Simulation summary

crystal & case & theory & remark & result \\
\hline
OH-terminated amorphous SiO$_{2}$ (4.1 OH nm⁻²) & reaction O-H* + SiH2I2 → O-SiHI2* + H2, at a gas pressure of 10 Pa, in a 1.45 nm² simulation cell & transition-state theory on r²SCAN+rVV10 & this method missed its lab check on sticking probabilities; one patch of a glass that a learned potential made; the slab has a lower form; with estimated vibrations & log10 of the net rate per site in s⁻¹, ignoring competing reactions (150 °C) -8.4; log10 of the net rate per site in s⁻¹, ignoring competing reactions (250 °C) -7.0; log10 of the net rate per site in s⁻¹, ignoring competing reactions (350 °C) -6.1; log10 of the net rate per site in s⁻¹, ignoring competing reactions (450 °C) -5.4 \\
OH-terminated amorphous HfO$_{2}$ (6.7 OH nm⁻²) & reaction [C4H4N]* + HfCl4 → Cl* + [C4H4N]HfCl3 at a full inhibitor layer of pyrrole (bound by pyrrole + OH* → C4H4N* + H2O; 3.3 per nm²), at a gas pressure of 10 Pa, in a 1.19 nm² simulation cell & transition-state theory on ωB97M-V//r²SCAN+rVV10 & not checked against measurements; from a constrained structure, not a true saddle; in the adsorbed product the ligand only bridges to the surface; one patch of a glass that a learned potential made; other bonds change too; the products lie above the transition state; with estimated vibrations & log10 of the net rate per site in s⁻¹, ignoring competing reactions (150 °C) 4.2; log10 of the net rate per site in s⁻¹, ignoring competing reactions (250 °C) 4.0; log10 of the net rate per site in s⁻¹, ignoring competing reactions (350 °C) 3.6 \\
OH-terminated amorphous Al$_{2}$O$_{3}$ (7.2 OH nm⁻²) & reaction O-H* + Mo(NMe2)4 → O-Mo(NMe2)3* + HNMe2 (Mo(NMe2)4 = tetrakis(dimethylamido)molybdenum) at a full inhibitor layer of acetylacetone (enol) (bound by Hacac + OH* → C5H7O2* + H2O; 3.6 per nm²), less one molecule per cell,, at a gas pressure of 10 Pa, in a 1.11 nm² simulation cell & transition-state theory on rev-vdW-DF2//r²SCAN+rVV10 & not checked against measurements; one patch of a glass that a learned potential made; the slab has a lower form; with estimated vibrations & log10 of the net rate per site in s⁻¹, ignoring competing reactions (150 °C) -26.4; log10 of the net rate per site in s⁻¹, ignoring competing reactions (250 °C) -22.3; log10 of the net rate per site in s⁻¹, ignoring competing reactions (350 °C) -19.6 \\
amorphous Si$_{3}$N$_{4}$ with 4.3 NH$_{2}$ and 4.3 NH per 100 Å² of surface & reaction [C5H7O2]* + Hf(MeCp)2Me(OMe) → Me* + [C5H7O2]Hf(MeCp)2(OMe) (Hf(MeCp)2Me(OMe) = methoxo(methyl)bis(methylcyclopentadienyl)hafnium) at a full inhibitor layer of acetylacetone (enol) (bound by Hacac + NH2* → C5H7O2* + NH3; 3.4 per nm²), less one molecule per cell,, at a gas pressure of 10 Pa, in a 1.16 nm² simulation cell & transition-state theory on ωB97M-V//r²SCAN+rVV10 & not checked against measurements; a higher saddle may lie on the way; an unconfirmed saddle; its edge-sharing tetrahedra may be unusually reactive; one patch of a glass that a learned potential made; the slab has a lower form; with estimated vibrations & log10 of the net rate per site in s⁻¹, ignoring competing reactions (150 °C) -34.9; log10 of the net rate per site in s⁻¹, ignoring competing reactions (250 °C) -29.2; log10 of the net rate per site in s⁻¹, ignoring competing reactions (350 °C) -25.3 \\
clean (0001) facet of Ru & reaction Hf(NMe2)4 → Hf(NMe2)3* + NMe2* (Hf(NMe2)4 = tetrakis(dimethylamido)hafnium) at a full inhibitor layer of butanoic acid (bound by nPrCOOH → C4H7O2* + ½ H2; 6.3 per nm²), less one molecule per cell,, at a gas pressure of 10 Pa, in a 1.57 nm² simulation cell & transition-state theory on rev-vdW-DF2//r²SCAN+rVV10 & not checked against measurements; from a constrained structure, not a true saddle; the final products' energy is unknown; with estimated vibrations & log10 of the net rate per site in s⁻¹, ignoring competing reactions (150 °C) -60.4; log10 of the net rate per site in s⁻¹, ignoring competing reactions (250 °C) -50.1; log10 of the net rate per site in s⁻¹, ignoring competing reactions (350 °C) -43.1 \\
clean (111) facet of Cu & reaction Zr(NMe2)4 → Zr(NMe2)3* + NMe2* (Zr(NMe2)4 = tetrakis(dimethylamido)zirconium) at a full inhibitor layer of acetylacetone (enol) (bound by Hacac → C5H7O2* + ½ H2; 2.7 per nm²), less one molecule per cell,, at a gas pressure of 10 Pa, in a 1.48 nm² simulation cell & transition-state theory on r²SCAN+rVV10 & not checked against measurements; the inhibitors move aside, over an unknown barrier; the product can fall back, so it assumes a further step that takes 1 s; with estimated vibrations & log10 of the net rate per site in s⁻¹, ignoring competing reactions (150 °C) -7.6; log10 of the net rate per site in s⁻¹, ignoring competing reactions (250 °C) -9.5; log10 of the net rate per site in s⁻¹, ignoring competing reactions (350 °C) -10.8 \\
clean (110) facet of W & reaction Mo(MeCp)(CO)2(NO) → Mo(MeCp)(CO)(NO)* + CO* (Mo(MeCp)(CO)2(NO) = dicarbonyl(methylcyclopentadienyl)(nitrosyl)molybdenum) at a full inhibitor layer of (dimethylamino)trimethylsilane (bound by SiMe3(NMe2) → SiC5H14N* + ½ H2; 2.0 per nm²), at a gas pressure of 10 Pa, in a 1.48 nm² simulation cell & transition-state theory on r²SCAN+rVV10 & not checked against measurements; from a constrained structure, not a true saddle; other bonds change too; the inhibitors move aside, over an unknown barrier; the top may be a constrained point on the way into the layer; with estimated vibrations & log10 of the net rate per site in s⁻¹, ignoring competing reactions (150 °C) -2.4; log10 of the net rate per site in s⁻¹, ignoring competing reactions (250 °C) -2.3; log10 of the net rate per site in s⁻¹, ignoring competing reactions (350 °C) -2.2 \\